Computed values

## amorphous Ga-Zn mixed oxide with a molar Ga-to-Zn ratio of 1:1, O atom (bonded to 2 Ga and 1 Zn at 1.81 to 1.97 Å), no defects, quench #3
HSE06 on r²SCAN geometries results
remark: such values missed their lab check; a learned potential made the glass
electric quadrupole coupling constant C_Q of the O-17 nucleus: 5.62 MHz

## Si₃H₈ adsorbate on the Si termination of Mo₃Si(110) with an existing PF₃ adlayer (3.7 PF₃ nm⁻²), in-plane cell area 1.35 nm²
RPBE//rev-vdW-DF2 results
remark: the same calculation in rev-vdW-DF2 missed its lab check on clean surfaces; the layer rearranges into a higher form than its reference, and a lower one may exist
adsorption energy E_ads (negative = bound): 0.55 eV

## amorphous In-Ga-Zn oxide (In:Ga:Zn = 4:1:1), O atom (bonded to 1 In, 1 Ga and 1 Zn; to 2 In, 1 Ga and 1 Zn without the defect; 2.54 Å from the defect) at an O vacancy with one H 4.0 Å away (charge -1; as H on metal; the missing O was bonded to 4 In; the metals nearest to the vacant site are In at 1.7 Å, In at 1.9 Å, In at 2.0 Å, Zn at 3.7 Å and Ga at 3.8 Å)
DFT (r2SCAN) results
remark: not checked against measurements; a learned potential made the glass; metals trap two of the electrons, and in HSE06 such forms are almost never as stable as charge +1; without the cell's charged background, about 0.2 eV higher per unit of positive charge; with the core hole its sign may differ
O 1s binding energy shift in the initial-state approximation, relative to the O mean in the pristine film: -0.15 eV
O 1s BE shift (initial state only, same atom, defective minus pristine): -0.14 eV

## o-HfO₂ [Pca2₁], pair made of substitutional F on the O site and substitutional F on the O site (F_O–F_O), charge +1, spin 1/2, on the O site with 3 Hf at a mean 2.10 Å and the O site with 3 Hf at a mean 2.10 Å, about C1 symmetry, nucleus: F with 3 Hf at 2.17 to 2.34 Å, part of the defect, 2.17 Å from the atom with the most spin
hybrid DFT (HSE06) results
remark: this charge is never the stable one; the electron may be partly the host's own; in a test radical the isotropic part was over 25% off the all-electron value
Fermi contact hyperfine constant for ¹⁹F: 11.9 MHz
¹⁹F dipolar hyperfine coupling T (A∥ = A_iso + 2T): 4.74 MHz

## 3C-SiC (F-43m) with Be on 6.25% of the Si sites (3.0×10²¹ cm⁻³), periodic array of neutral dopants, at the undoped r2SCAN lattice, site symmetry -43m, no spin-orbit coupling
TASK on r²SCAN geometries results
remark: not checked against measurements; another form is close in energy, and other methods may prefer it
proportion of the CBM wavefunction residing on Be: 1.1 %
CBM spin splitting (minority − majority): 0.002 eV

## isolated Na adatom on Cl-terminated Si(100)-(2×1) (one Cl per dimer atom)
DFT (PBEsol) results
remark: the same calculation in r2SCAN+rVV10 missed its lab check on metal adatoms
Ead, free-atom reference (negative for exothermic adsorption): -2.388 eV

## MoS₂, recoil event initiated on the sulfur sublattice, 2H polytype, bonded to 3 Mo, 150-atom supercell at 0 K, r2SCAN+rVV10 lattice, recoil along [-1 0.24 0.76 0.03], 38° off a bond direction, passing 0.9 Å from the S atom 3.0 Å ahead
r²SCAN molecular dynamics results
maximum displacement of the primary knock-on atom after a recoil of 20.6 eV: 4.73 Å

## quartz (SiO₂) [P3₂21], pair made of substitutional S on the O site and a Na interstitial (S_O–Naᵢ), charge state 0, total spin 1/2, approximate point group C1
hybrid DFT (HSE06) results
total spin population on the Na atoms: 0.00 electrons
total spin population on the O atoms: 0.34 electrons
total spin population on the S atoms: 0.03 electrons
total spin population on the Si atoms: 0.63 electrons

## organosilicate glass (SiCOH) with CH2 as a quarter of its bridges (modelled as Si32C16O48H32), reaction Si-C + HBr → Si-Br + H-C of one molecule with one Si-C bond, at one 1.87 Å bond picked for a low transition state, with the attacked Si bonded to 2 O and 2 C, and the leaving C to 2 H and 2 Si at angles of 109°, 110° and 111° to the bond
r²SCAN+rVV10 results
remark: the glass is a bond-switching model; the highest of 2 saddles; rough, as the saddle's unstable mode wasn't resolved
zero-point vibrational energy (ZPVE) correction to the saddle-point energy relative to the free molecule and the gas-free glass: 0.09 eV

## Mo [Im3̄m], argon replacing molybdenum at the 71-degree mixed (1/2)⟨111⟩ dislocation, b = 1/2⟨111⟩, ξ ∥ ⟨111⟩, (110) glide plane, defect repeated periodically every 8.1 Å along the line
RPBE on PBEsol geometries results
remark: the same calculation in r2SCAN missed its lab check in other metals
binding energy to the dislocation (positive = attractive): 2.05 eV

## Al₃Ti [I4/mmm], vacancy-assisted Ru migration, starting from Ru_Al + V_Al, lowest-energy pair with Ru moved to the Ti site
DFT (r2SCAN) results
remark: not checked against measurements; an upper bound; activation energies built on it missed their lab check
barrier to migration parallel to the (001) plane: 1.78 eV
upper-bound activation energy for migration in three dimensions: 2.37 eV
E_saddle,max (solute hops) − E_min (solute–vacancy pair): 1.68 eV

## Si nitride Si-N scission by H₃PO₄ (Si(NH₂)₃-NH₂ cluster, aqueous phase), 4 additional explicit water molecules, 1 M etchant, associative mechanism
ωB97M-V/SMD//B3LYP-D4 results
remark: this method missed its lab check; the change with temperature is unreliable; ωB97M-V's Si-N barriers are far below those from measured etch rates
Gibbs free energy barrier at 80 °C (largest rise from the reactants or any preceding minimum): 49.8 kJ mol⁻¹
per-bond log10 TST rate (rate in s⁻¹) for 1 M etchant at T = 80 °C: 5.5
Gibbs free energy barrier at 160 °C (largest rise from the reactants or any preceding minimum): 51.1 kJ mol⁻¹
per-bond log10 TST rate (rate in s⁻¹) for 1 M etchant at T = 160 °C: 6.8

## adsorbed SiHI₂ on the Si-terminated CoSi₂(111) slab with a preadsorbed iPr-dad coverage of 0.7 nm⁻², 1.49 nm² cell, iPr-dad: 1,4-diisopropyl-1,4-diazabutadiene
optB88-vdW//rev-vdW-DF2 results
remark: the same calculation in rev-vdW-DF2 missed its lab check on clean surfaces
formation energy referenced to gas-phase HI, SiH₄ and H₂: -3.01 eV

## m-HfO₂ (space group P21/c) with substitutional Y at 6.25% and Gd at 6.25% of cation sites plus charge-compensating vacancies at 3.12% of O sites, zero stress, one Hf₂₈Y₂Gd₂O₆₂ special quasirandom structure (SQS)
DFT (r2SCAN) results
remark: not checked against measurements
energy relative to the polar orthorhombic Pca2_1 phase: -34.5 meV per formula unit

## wurtzite-structure GaN containing 4.17 at.% magnesium and 4.17 at.% tin relative to total cations, zero stress, single Ga₄₄Mg₂Sn₂N₄₈ SQS, lowest-energy unconstrained switching path found, 48 f.u. reversed
HSE06 on r²SCAN+rVV10 geometries results
calculated bandgap energy (at the transition state): 2.87 eV

## amorphous In-Ga mixed oxide with a molar In-to-Ga ratio of 1:1, Ga atom (bonded to 4 O; 3.17 Å from the defect) at an O vacancy (charge +2; the missing O was bonded to 2 In and 2 Ga; nearest metals Ga at 2.0 Å, Ga at 2.1 Å, In at 2.4 Å, In at 2.5 Å and Ga at 3.2 Å)
DFT (r2SCAN) results
remark: such values missed their lab check; a learned potential made the glass
nuclear quadrupole coupling constant C_Q of ⁷¹Ga: 12.6 MHz
asymmetry parameter η of the electric field gradient tensor: 0.53

## pristine (110) facet of Cu, ordered monolayer of the amine C10H6F17N (R-NH2 → RNH2*, R = 1H,1H,2H,2H-perfluorodecyl), packing density 3.19 molecules/nm², 2 per supercell
r²SCAN+rVV10 on rev-vdW-DF2 geometries results
remark: this kind of calculation missed its lab check; such changes were mostly too negative; a thicker slab binds a little more weakly
WF shift vs. uncoated substrate: -1.12 eV

## CH₃C(ads) → CH₂C(ads) + H(ads) on NiSi(010) (Ni/Si termination, b < a < c)
rev-vdW-DF2 results
remark: this method missed its lab check
activation barrier relative to the adsorbed reactant: 0.58 eV

## β-Ga2O3 [C2/m], Mg on Ga's site next to Sn on Ga's site, charge +1, spin 1/2, on the Ga site with 6 O at a mean 2.00 Å and the Ga site with 6 O at a mean 2.00 Å, about C1 symmetry, nucleus: Mg with 6 O at 1.98 to 2.12 Å, part of the defect, 2.12 Å from the atom with the most spin
DD-PBE0 on HSE06 geometries results
CQ(²⁵Mg): 7.81 MHz
Voronoi spin population of the atom: -0.003 electrons

## amorphous In-Zn mixed oxide with a molar In-to-Zn ratio of 5:1, O atom (bonded to 4 In; to 3 In without the defect; 2.33 Å from the defect) at an O vacancy with one H 3.7 Å away (charge -1; as H on metal; the missing O was bonded to 3 In; the metals nearest to the vacant site are In at 1.9 Å, In at 2.0 Å, In at 2.4 Å, In at 2.7 Å and Zn at 4.0 Å)
HSE06 on r²SCAN geometries results
remark: such values missed their lab check; a learned potential made the glass; the structure isn't a minimum in HSE06; it may ionize in a larger cell; metals trap two of the electrons, and in HSE06 such forms are almost never as stable as charge +1; the sign means little, as η is near 1
electric quadrupole coupling constant C_Q of the O-17 nucleus: 2.69 MHz

## AlTa₂C [P6₃/mmc], vacancy-assisted Ir migration, on the Al sublattice, in a pair with one Al vacancy
RPBE on r²SCAN geometries results
remark: not checked against measurements
Eb(solute–vacancy), with Eb > 0 for attraction: -0.05 eV

## CF2 adsorbed on bare Ru(10-10), coverage 1.09 per nm², reacted: split into CF (on Ru) and F (on Ru), 1 C-F bond opened
vdW-DF2 results
remark: the same calculation in r2SCAN+rVV10 missed its lab check; other products may be lower
reaction energy for chemisorption from the gas, with reaction at the surface (negative = exothermic): -3.57 eV

## reaction SiH3Cl* → SiH2Cl* + H* on Si-terminated IrSi(011) (axes b < a < c) precovered with 4.4 PF3 per nm², in-plane cell area 1.57 nm²
harmonic transition-state theory on r²SCAN+rVV10//rev-vdW-DF2 results
remark: the same calculation in rev-vdW-DF2 missed its lab check on clean surfaces' barriers
base-10 logarithm of the forward reaction rate constant in s⁻¹ at 200 °C: 10.5
base-10 logarithm of the forward reaction rate constant in s⁻¹ at 300 °C: 10.5
base-10 logarithm of the forward reaction rate constant in s⁻¹ at 400 °C: 10.6
log10 kb (s⁻¹ per site, unit coverages) at 300 °C: 3.6

## single Sn adatom at a triangular-microfacet step edge (B step) on the (0001) face of Zn
transition-state theory on RPBE with r²SCAN+rVV10's prefactor results
remark: the same calculation in r2SCAN+rVV10 missed its lab check on barriers; only a scale, as the barrier is under 3 kT
hop frequency per pathway along the bottom of the step at 400 °C: 7.6e+10 s⁻¹

## third transition state (TS3) on the pathway in which HF₂⁻ attacks Sn(OH)F₂-OSn(OH)₃ (a cluster representing SnO₂) in water and cleaves its Sn–O bond, 3 further explicit waters, etchant at 1 mol/L, a path on which the metal first binds the new group; at this point: Sn-O forms and Sn-O breaks
ωB97M-V/SMD//B3LYP-D4 results
Wiberg index of the scissile Sn–O bond to the leaving group: 0.18
IAO-derived charge of the tin center: 2.07 e
partial charge on the leaving oxygen from intrinsic atomic orbital analysis: -0.87 e
Sn-O Wiberg bond order (forming bond): 0.25

## gas-phase dissociative electron attachment e⁻ + TiCl₄(py) → TiCl₃(py)⁻ + Cl, py: pyridine
B2GP-PLYP-D3(BJ)//ωB97X-D3(BJ) results
remark: not checked against measurements
0 K thermochemical threshold energy: 1.89 eV

## pristine (110) surface of rutile TiO₂, ordered monolayer of the sulfonic acid C6H6O3S (R-SO3H → RSO3* + H*, R = phenyl, H* on a surface anion), packing density 3.49 molecules/nm², 2 per supercell
BEEF-vdW on rev-vdW-DF2 geometries results
remark: this kind of calculation missed its lab check; sensitive to the slab's thickness; such changes were mostly too negative
surface-dipole contribution to the work function change on coating (vacuum-level step, no band bending): -1.21 eV

## ScN [Fm3̄m], (110) surface plane, N atom 1.45 Å beneath the outermost atom of a slab with a stepped cut, thickness 15.9 Å, in-plane cell 4.50 Å × 6.36 Å
DFT (r2SCAN) results
Bader effective charge Q: -1.82 e
minimum N-Sc distance: 2.073 Å

## lone Ni ad-atom on W(211)
r²SCAN+rVV10 results
remark: this method missed its lab check on barriers; the program warned about an electronic state; the slab's magnetism may be an artefact
lowest-barrier direction's hop activation energy: 0.522 eV
hopping barrier in the direction with the second-lowest diffusion barrier: 1.256 eV

## ZnO [P6₃mc], WZ, [21̄1̄0] compression, other σij = 0
DFT (r2SCAN) results
transverse strain ε_[0001] under an applied compressive strain of 0.8%: 0.2 %
transverse strain ε_[0001] under an applied compressive strain of 2%: 0.5 %
transverse strain ε_[0001] under an applied compressive strain of 4%: 1.1 %
transverse strain ε_[0001] under an applied compressive strain of 6%: 1.5 %
transverse strain ε_[0001] under an applied compressive strain of 8%: 1.9 %
transverse strain ε_[0001] under an applied compressive strain of 10%: 2.3 %

## Pd(111) with subsurface interstitial F, fluorine overlayer of 5.0 atoms/nm² (3 per cell), most loosely bound atom at its most stable interstitial site 2.15–4.3 Å deep, others left adsorbed
BEEF-vdW on rescaled rev-vdW-DF2 geometries results
remark: the same calculation in rev-vdW-DF2 missed its lab check on pure metals; a host atom moved far off its site
energy with respect to surface-adsorbed F: 2.22 eV

## one-electron reduction of aqueous [WO₂F₄]²⁻ to [WO₂F₄]³⁻
LC-ωPBE-D3(BJ)/SMD//B3LYP-D4 with no outer waters and a literature proton hydration energy results
remark: the same calculation in ωB97M-V/SMD missed its lab check; the method's mean absolute error on like measurements is 0.44 V
E°_red (vs. SHE): -2.01 V